First-principles data

formula	symmetry	system	functional	remark	highest Γ-point phonon frequency [cm-1]
CW2Zr	P63/mmc, hexagonal	-	PET-OMat-S (machine-learned potential)	without LO-TO splitting	632
B19 PtTi	Pmma, orthorhombic	uniaxially strained by +3% along [001]	HSE06	without LO-TO splitting	263
MgGa2GeN4	I-42m	-1% uniaxial strain along [001]	HSE06	without LO-TO splitting	747
In5N4P	R3m	-	PBEsol	without LO-TO splitting	555